First-principles data

## Ga1 Hf3 N1(010) surface (space group Cmcm, No. 63)
DFT-r2SCAN results
γ_surf: 2.23 J/m2

## Ga1 P1 Sr1(001) surface (space group Pnma, No. 62)
DFT-r2SCAN results
γ_surf: 0.27 J/m2

## HoScO3 (space group Pnma), (001) surface
DFT-r2SCAN results
γ_surf: 1.53 J/m2

## Cu4 Ge2 Zr3(30-31) surface (space group P-62m, No. 189)
DFT-r2SCAN results
γ_surf: 1.99 J/m2

## Co3 Mn1 Sc1 Zr1(01-12) surface (space group R3m, No. 160)
DFT-r2SCAN results
γ_surf: 2.14 J/m2

## Mn1 Ni4 Zn3(101) surface (space group I4/mmm, No. 139)
DFT-r2SCAN results
γ_surf: 1.70 J/m2

## As1 La1 Te1(102) surface (space group Pnma, No. 62)
DFT-r2SCAN results
remark: may be polar
γ_surf: 0.68 J/m2

## O6 Ti2 W1(13-2) surface (space group P-31m, No. 162)
r2SCAN+U+rVV10 results
γ_surf: 1.41 J/m2

## T′-La2PdO4(101) surface (space group I4/mmm, No. 139)
DFT-r2SCAN results
γ_surf: 1.00 J/m2

## Cl1 I1 Pt1(02-21) surface (space group R-3m, No. 166)
r2SCAN+rVV10 results
γ_surf: 0.18 J/m2

## In1 La1 Ni1(11-20) surface (space group P-62m, No. 189), non-spin-polarized
DFT-r2SCAN results
γ_surf: 1.08 J/m2

## Ca1 Ge1 O5 Zr1(110) surface (space group P-1, No. 2)
DFT-r2SCAN results
γ_surf: 0.87 J/m2

## Ca1 Mg8 Ni4(310) surface (space group I4/mmm, No. 139), non-spin-polarized
DFT-r2SCAN results
γ_surf: 1.02 J/m2

## NaNi4As3 (space group P4/mmm), (102) surface, no spin
DFT-r2SCAN results
γ_surf: 0.51 J/m2

## Ga1 Ti2 Zn1(001) surface (space group P4/mmm, No. 123)
DFT-r2SCAN results
γ_surf: 2.23 J/m2

## Pr2Al2Ge (space group Cmcm), (010) surface
DFT-r2SCAN results
γ_surf: 0.68 J/m2